Computed values

- reaction HfCp(NH)Cl2* → HfCpCl2* + NH* on Hf/N-terminated HfN(100): rev-vdW-DF2 Hf-N bond length in the transition state (breaking bond) 2.94 Å, imaginary frequency of the transition state (magnitude, rigid slab) 75 cm⁻¹, q_Bader(ads) at the TS -1.41 e, ZPE(TS) − ZPE(reactant state) -0.03 eV